{"formula": "Ba2CoZnO2S2", "sg": "P3m1", "case": "under biaxial strain of +2.4% in the (0001) plane", "xc": "r²SCAN", "volume [Å³ per atom]": 21.7}
{"formula": "FePd2Ni", "sg": "P2/m", "xc": "SevenNet-l3i5 (machine-learned potential)", "formation energy [eV per atom]": 0.00}
{"formula": "Zn4GeTeSe4", "sg": "I4/m", "xc": "r²SCAN", "formation energy [eV per atom]": -0.39}
{"formula": "CoPd7", "sg": "Fm-3m", "xc": "PET-OMat-S (machine-learned potential)", "bulk modulus [GPa]": 157}
{"formula": "TaVSi3C5", "sg": "P3m1", "xc": "GGA-PBEsol", "volume [Å³ per atom]": 11.2}
{"formula": "MgRh4ZnGa2", "sg": "P4/mmm", "case": "P4/mmm ordering, 33% unlike pairs", "xc": "PET-OMat-S (machine-learned potential)", "energy relative to the P4/mmm order with 100% unlike pairs [meV/atom]": 13.55}
{"formula": "ZrGeO4", "sg": "P-4m2", "xc": "r²SCAN", "remark": "doubtful", "hole mass (harmonic mean over directions) [m_e]": 1.576}
{"formula": "Zr2PdAuGa4", "sg": "Amm2", "xc": "MACE-MPA-0 (machine-learned potential)", "formation energy [eV per atom]": -0.57}
{"formula": "M'-LuTaO4", "sg": "P2/c", "case": "+2% biaxial strain in the (100) plane", "xc": "HSE06", "theoretical smallest direct gap [eV]": 6.047}
{"formula": "HfMoZr2Si4", "sg": "Pmmm", "xc": "GGA-PBEsol", "lowest optical phonon at the zone centre (negative if imaginary) [cm⁻¹]": -78.19}
{"formula": "Y4Hf3Si3O18", "sg": "Cm", "xc": "r2SCAN0", "theoretical band gap [eV]": 6.62}
{"formula": "Ti2V3Cu", "sg": "R-3m", "xc": "HSE06", "formation energy [eV per atom]": 0.06}
{"formula": "Cu3Se2", "sg": "R32", "xc": "GGA-PBEsol", "lowest optical phonon at the zone centre (negative if imaginary) [cm⁻¹]": 100.5}
{"formula": "SnSiTe3", "sg": "P-31m", "case": "under biaxial strain of +1.5% in the (0001) plane", "xc": "r²SCAN", "density of states within about 0.2 eV of the Fermi level [states/eV per atom]": 0.411}
{"formula": "FeCo2Pt4Ni", "sg": "P2/m", "xc": "PET-OMat-S (machine-learned potential)", "lowest optical phonon at the zone centre (negative if imaginary) [cm⁻¹]": 41.05}
{"formula": "CaSc2HfO6", "sg": "P-6m2", "xc": "GGA-PBEsol", "formation energy [eV per atom]": -3.17}